MACE-MPA-0 (machine-learned potential) run on ordered Ru3ZnSi1.5Ge0.5 [I4mm] (remark: doubtful: the cell and its end members may not have kept one structure) finished: energy of mixing from Ru3ZnSi2 and Ru3ZnGe2 in the P4/mmm structure = 6.820 meV/atom